HSE run on Ti₄IrAu in P4/mmm finished: density of states N(E) averaged over approximately EF ± 0.2 eV = 0.325 states/eV per atom
GGA-PBEsol run on V₄Mo(0001) slab in R3̄m, 8.7 Å film finished: density of states N(E) averaged over approximately EF ± 0.2 eV = 1.528 states/eV per atom
r²SCAN run on TiPd₆In in P4/mmm finished: a-axis lattice constant = 3.950 Å, c = 7.879 Å
r2SCAN+rVV10 run on Au5Cu in P-62m, Ag substituting for Au (next to 9 Au and 3 Cu), 1 in 30 finished: density of states N(E) averaged over approximately EF ± 0.4 eV = 0.314 states/eV per atom
HSE run on MgLaNiAl, (110) slab, about 8 Å thick (on the ordered crystal's own axes), with Ga for the outermost Al finished: calculated electronic band gap = 0.0 eV
HSE run on Ti₄SiC₂Sb(112̄0) slab in P6̄m2, 4.7 Å film (remark: doubtful: it includes the strain energy of another functional's geometry) finished: surface energy γ = 2.1 J m⁻²
GGA-PBEsol run on Ti₃MnPd₄ in P4/mmm finished: density of states N(E) averaged over approximately EF ± 0.4 eV = 0.692 states/eV per atom
rMS-RPBEl run on BaMoO₄ in C2/c, Si_Mo center, 1 in 4 finished: net spin magnetisation per cell = 2 μ_B, largest local magnetic moment (spin contribution) = 0.455 μ_B
PBEsol+DMFT run on TaRuFeAl in F4̄3m, neutral V_Fe center, 32-atom cell finished: long-time d-shell moment in the paramagnet (maximum over sites) = 0.193 μ_B, maximum short-time (τ = 0) d-shell moment = 1.685 μ_B
GGA-PBEsol run on Au₄Ag in I4/m finished: density of states N(E) averaged over approximately EF ± 0.4 eV = 0.275 states/eV per atom, Hill-averaged shear modulus GH = 29.40 GPa, polycrystalline Young's modulus (Hill) = 83.20 GPa, elastic modulus C11 = 195.7 GPa, elastic modulus C12 = 141.2 GPa, elastic modulus C13 = 152.4 GPa
GGA-PBEsol run on PdGa₃(100) slab in Cmcm, 6.8 Å film finished: work function φ = 4.2 eV
GGA-PBEsol run on MnNi₅(010) slab in Cmmm, 20.9 Å film finished: density of states N(E) averaged over approximately EF ± 0.2 eV = 1.352 states/eV per atom, spin polarization near EF = -14.60 %, largest local magnetic moment (spin contribution) = 3.044 μ_B